Computed values

Formula & Functional & Shortest distance across [Å] & Interface dipole [eV] \\
\hline
tetragonal AlInAs₂ (112) [zincblende (110)] covered by cubic Ag (100), coincidence cell 4 & r²SCAN+rVV10 & 2.58 & -0.279 \\
rhombohedral NiBr₂ (0001) covered by cubic Cu (110) & r²SCAN+rVV10 & 2.52 & -0.398 \\
Fm-3m Pt(111) on Pm-3m Ca3PN(100), fit 3 & r²SCAN+rVV10 & 2.26 & 2.32 \\
orthorhombic Ca₂SiO₄ (100) covered by cubic ScAl₃ (110) & r²SCAN+rVV10 & 1.94 & 2.40 \\